Calculated properties

At the r2SCAN-D4/SMD//B3LYP-D4 level, NH2O⁻-induced Si–Si cleavage of Si(SiH3)2F-SiH3 in water (cluster model for Si) (associative attack at 1 molar etchant, with 3 more water molecules included explicitly) (remark: this method missed its lab check) shows a Gibbs free energy change from the separated reactants to the product complex at 25 °C of -110.8 kJ mol⁻¹.
At the LC-ωPBE-D3(BJ)/SMD//B3LYP-D4 level, the Si-N cleavage reaction in the SiN_x wet etch by aqueous H3PO4 (model cluster SiF3-NHSi(NH2)3) (associative attack at 1 molar etchant, with 3 more water molecules included explicitly) (remark: this method missed its lab check) shows a Gibbs free energy change from the separated reactants to the product complex at 25 °C of -63.7 kJ mol⁻¹.
According to PBE0-D3(BJ)/SMD//B3LYP-D4, H2SO4 attack on a WO2(OH)-OWO2OH cluster representing WO3 with W–O bond rupture in aqueous medium (1 M pre-complexed etchant, +3 explicit H2O, new metal-ligand bond forms first) (remark: this method missed its lab check; includes the metal's uptake of water; the metal may hold too few waters; forms with a further bridge, which can be much lower, were left out) has a Gibbs free energy change from the separated reactants to the product complex at 25 °C of 5.6 kJ mol⁻¹.
At the r2SCAN-D4/SMD//B3LYP-D4 level, the aqueous cleavage of the Si-O bond of Si(OH)3-OSO2OH (a cluster model of SiO2 in sulfuric acid) by H3PO4 with H3O⁺ (1 M pre-complexed etchant, +3 explicit H2O, associative route) (remark: this method missed its lab check) shows a Gibbs free energy change from the separated reactants to the product complex at 25 °C of -16.3 kJ mol⁻¹.
At the r2SCAN-D4/SMD//B3LYP-D4 level, the aqueous Sn(OH)2F-OSn(OH)3 + HF2⁻ reaction (Sn–O cleavage, SnO2 cluster model) (3 additional explicit waters, etchant concentration 1 mol/L, via initial coordination of the entering group to the metal) (remark: this method missed its lab check; includes the metal's uptake of water; the metal may hold too few waters; forms with a further bridge, which can be much lower, were left out) shows a Gibbs free energy change from the separated reactants to the product complex at 25 °C of -168.5 kJ mol⁻¹.
According to ωB97M-V/SMD//B3LYP-D4, the cleavage of the Si–Si bond in the Si cluster model SiF3-SiH2OH by aqueous F⁻ (associative attack at 1 molar etchant, with 3 more water molecules included explicitly) (remark: this method missed its lab check) has a Gibbs free energy change from the separated reactants to the product complex at 25 °C of -155.5 kJ mol⁻¹.
At the r2SCAN-D4/SMD//B3LYP-D4 level, the aqueous cleavage of the Si-N bond of Si(NH2)3-NH2 (a cluster model of silicon nitride) by acid hydrolysis with H3O⁺ (2 further explicit waters, etchant at 1 mol/L, associative path) (remark: this method missed its lab check) shows a Gibbs free energy change from the separated reactants to the product complex at 25 °C of -159.6 kJ mol⁻¹.
According to PBE0-D3(BJ)/SMD//B3LYP-D4, Zr–N bond breaking by HF2⁻(aq) in the ZrF3-NH2 cluster model of an oxidized Zr nitride surface (3 additional explicit waters, etchant concentration 1 mol/L, via initial coordination of the entering group to the metal) (remark: this method missed its lab check; includes the metal's uptake of water; the metal may hold too few waters) has a Gibbs free energy change from the separated reactants to the product complex at 25 °C of -193.5 kJ mol⁻¹.
At the ωB97M-V/C-PCM//B3LYP-D4 level, the aqueous cleavage of the Ge-Ge bond of Ge(OH)3-GeH3 (a cluster model of germanium) by HF2⁻ with NH4⁺ (3 further explicit waters, etchant at 1 mol/L, its parts already together, associative path) (remark: this method missed its lab check) shows a Gibbs free energy change from the separated reactants to the product complex at 25 °C of -16.3 kJ mol⁻¹.
According to LC-ωPBE-D3(BJ)/SMD//B3LYP-D4, water attack facilitated by NH3(aq) on the SiN_x model cluster Si(NH2)2F-N(SiH3)2 with rupture of the Si–N bond (associative attack at 1 molar etchant, with 3 more water molecules included explicitly) (remark: this method missed its lab check) has a Gibbs free energy change from the separated reactants to the product complex at 25 °C of -38.7 kJ mol⁻¹.
At the ωB97M-V/SMD//B3LYP-D4 level, the splitting of the germanium model compound GeH2(GeH3)-GeH3 at the Ge-Ge bond by the HF2⁻ anion in water (adduct-free direct pathway, 1 M etchant, 4 added explicit waters) (remark: this method missed its lab check; a structure keeps a stray imaginary mode) shows a Gibbs free energy change from the separated reactants to the product complex at 25 °C of 26.0 kJ mol⁻¹.
According to ωB97M-V/C-PCM//B3LYP-D4, the combined attack of HF(aq) and H3O⁺(aq) that cleaves the Si–N bond in silicon nitride modeled as the cluster Si(OH)3-NHSi(NH2)3 (1 M pre-complexed etchant, +3 explicit H2O, associative route) (remark: this method missed its lab check) has a Gibbs free energy change from the separated reactants to the product complex at 25 °C of -105.0 kJ mol⁻¹.
According to LC-ωPBE-D3(BJ)/SMD//B3LYP-D4, the aqueous cleavage of the Si-Ge bond of SiH2(GeH3)-GeH3 (a cluster model of SiGe) by F⁻ with NH4⁺ (3 further explicit waters, etchant at 1 mol/L, its parts already together, associative path) (remark: this method missed its lab check) has a Gibbs free energy change from the separated reactants to the product complex at 25 °C of -3.9 kJ mol⁻¹.
At the ωB97M-V/C-PCM//B3LYP-D4 level, the aqueous cleavage of the Si-N bond of Si(OH)3-NHSi(OH)3 (a cluster model of silicon nitride) by F⁻ with NH4⁺ (3 further explicit waters, etchant at 1 mol/L, its parts already together, associative path) (remark: this method missed its lab check) shows a Gibbs free energy change from the separated reactants to the product complex at 25 °C of -24.1 kJ mol⁻¹.
According to r2SCAN-D4/SMD//B3LYP-D4, the attack of aqueous F⁻ that breaks the Si–Si bond of the SiGe cluster model Si(OH)3-Si(SiH3)(GeH3)2 (associative attack at 1 molar etchant, with 3 more water molecules included explicitly) (remark: this method missed its lab check) has a Gibbs free energy change from the separated reactants to the product complex at 25 °C of -70.4 kJ mol⁻¹.
According to ωB97M-V/SMD//B3LYP-D4, the aqueous cleavage of the Si-P bond of SiH2(OH)-PH2 (a cluster model of phosphorus-doped silicon) by water (helped by NH3) (associative attack at 1 molar etchant, with 3 more water molecules included explicitly) (remark: this method missed its lab check) has a Gibbs free energy change from the separated reactants to the product complex at 25 °C of -56.0 kJ mol⁻¹.
According to ωB97M-V/C-PCM//B3LYP-D4, the aqueous cleavage of the Si-O bond of Si(OH)3-OAs(OH)2 (a cluster model of arsenic-doped oxide) by HF with H3PO4 (1 M pre-complexed etchant, +3 explicit H2O, associative route) (remark: this method missed its lab check) has a Gibbs free energy change from the separated reactants to the product complex at 25 °C of -5.5 kJ mol⁻¹.
According to PBE0-D3(BJ)/SMD//B3LYP-D4, the wet chemical oxidation of the Ga-P bond in GaP (cluster model Ga(OH)2(H2O)-PH2) by aqueous H2O2 (1 explicit waters beyond the reactants, c(etchant) = 1 mol/L, multistep oxidation) (remark: this method missed its lab check; includes the metal's uptake of water; the metal may hold too few waters) has a Gibbs free energy change from the separated reactants to the product complex at 25 °C of -337.8 kJ mol⁻¹.
At the ωB97M-V/SMD//B3LYP-D4 level, the aqueous cleavage of the Ta-O bond of TaO(OH)2-OTaO(OH)2 (a cluster model of Ta2O5) by H3PO4 (2 further explicit waters, etchant at 1 mol/L, a path on which the metal first binds the new group) (remark: this method missed its lab check; includes the metal's uptake of water; the metal may hold too few waters; forms with a further bridge, which can be much lower, were left out) shows a Gibbs free energy change from the separated reactants to the product complex at 25 °C of -65.0 kJ mol⁻¹.
According to PBE0-D3(BJ)/SMD//B3LYP-D4, the aqueous cleavage of the Zr-O bond of Zr(OH)3-OZr(OH)3 (a cluster model of ZrO2) by H3PO4 (3 further explicit waters, etchant at 1 mol/L, a path on which the metal first binds the new group) (remark: this method missed its lab check; includes the metal's uptake of water; the metal may hold too few waters; forms with a further bridge, which can be much lower, were left out) has a Gibbs free energy change from the separated reactants to the product complex at 25 °C of -91.0 kJ mol⁻¹.